First-principles data

At the PBE level, Ge substituting for Ga in In3GaP4 [R3m] (1 in 4) shows a unit-cell edge length a of 4.157 Å, a c of 40.48 Å, a mean distance between the dopant and its 4 nearest neighbours of 2.499 Å and an atomic volume change ΔΩ/Ω0 of 0.770 %.
According to vdW-DF-cx, the (100) face of rutile iridium oxide (6.7 Å film) has a workfunction of 6.3 eV.
According to PET-OMat-S (machine-learned potential), the (001) face of PdNi4 [C2/m] (10.6 Å film) has a surface formation energy of 2.4 J m⁻².
At the LDA level, the (11-20) face of CaBe2As2 [P-3m1] (7.6 Å film) shows an electron affinity (EA) of 3.0 eV.
According to PBE, TaWSi4 [F222] has a DOS within ~0.4 eV of EF of 0.380 states/eV per atom.
At the PBEsol level, NbNBr [P3m1] shows a DOS within ~0.2 eV of EF of 1.058 states/eV per atom and an avg. Fermi velocity vF of 2.196 10⁵ m/s.
At the revPBE level, Cs2TeSe2 [Cmc21] shows a conduction-band effective mass of 0.53 m₀.
At the LDA level, the (10-10) face of AgPd2AuSn2 [P-3m1] (16.1 Å film) (remark: doubtful: the cells may differ in a second way, such as a distortion that only some of them made, so their differences needn't come from the stated change) shows a DOS within ~0.2 eV of EF of 0.341 states/eV per atom.
At the optB88-vdW level, CsK3F4 [Pm-3m] (remark: doubtful: it includes the strain energy of another functional's geometry) shows a mixing energy relative to CsF and KF in the Fm-3m structure of 62.81 meV atom⁻¹.
According to HSEsol, Br substituting for Se in 2H-WSe2 [P63/mmc] (under +1% of biaxial strain in the (0001) plane, 6.25% Br) (remark: doubtful: the k-mesh, or the interpolation on it, may be too coarse) has a calculated largest gap near EF of 0.661 eV, a net μ_spin per cell of 1 Bohr magnetons and a largest local magnetic moment (spin contribution) of 0.305 Bohr magnetons. In experiments on undoped WSe2 (P63/mmc), the band gap is 1.16 eV (single crystal, indirect, photocurrent spectroscopy).
At the PBEsol level, a neutral Sn vacancy in α-Sn [Fd-3m] (32-atom cell, from the pure elements) shows a ΔEf of 1.8 eV. When Sn (I41/amd) is measured, the vacancy formation energy is 0.51 eV (assignment to single vacancy uncertain).
According to MACE-MPA-0 (machine-learned potential), nickel monoaluminide [P6/mmm] has a formation energy from the elements of -0.5 eV atom⁻¹. In the lab, NiAl (B2, Pm-3m) shows a formation enthalpy of -120 kJ/mol.